Calculated properties

Crystal & Symmetry & Functional & Remark & Orbital moment m_orb of the most strongly magnetic element [Bohr magnetons] & Mixing energy relative to MnNiAl₂ and CoNiAl₂ in the P4/mmm structure [meV per atom] & Poisson's ratio from the Hill-averaged bulk and shear moduli & Polycrystalline longitudinal sound velocity [km s⁻¹] & Transverse wave speed c_T in a polycrystalline solid [km s⁻¹] & Θ_D (elastic) [K] \\
\hline
Mn3CoNi4Al8 & I4/mmm & r²SCAN & doubtful & 0.015 & 34.65 & 0.258 & 6.116 & 3.494 & 499.4 \\